{"formula": "Mg3Y3Pt2Cu", "sg": "P31m", "case": "neutral Y vacancy, 27-atom cell", "xc": "PBEsol", "near-Fermi-level density of states (DOS, window half-width ≈ 0.4 eV) [states/eV per atom]": 0.678}